Calculated properties

Q: What does r2SCAN meta-GGA give for amorphous Sr<sub>0.7</sub>Ti<sub>0.3</sub>O<sub>1.3</sub> on a 3C-SiC substrate (remark: a learned potential made the glass; this method failed its lab check)?
A: The insulator density is 3.965 g/cm³ and the insulator's optical permittivity is 3.248.

Q: What does r2SCAN meta-GGA give for amorphous Ge<sub>0.1</sub>Si<sub>0.9</sub>O<sub>2</sub> on a Si substrate (remark: a learned potential made the glass; this method failed its lab check)?
A: The insulator density is 2.433 g/cm³ and the insulator's optical permittivity is 2.197.

Task: estimate the r2SCAN meta-GGA result for amorphous La<sub>0.8</sub>Si<sub>0.2</sub>O<sub>0.97</sub>N<sub>0.42</sub> on a monolayer MoS<sub>2</sub> substrate (remark: a learned potential made the glass; this method failed its lab check).
Answer: insulator density 5.677 g/cm³ and insulator's optical permittivity 4.624

Task: estimate the r2SCAN meta-GGA result for amorphous P<sub>0.7</sub>Sn<sub>0.3</sub>O<sub>2.35</sub> on an InP substrate (remark: a learned potential made the glass; this method failed its lab check).
Answer: insulator density 2.742 g/cm³ and insulator's optical permittivity 2.208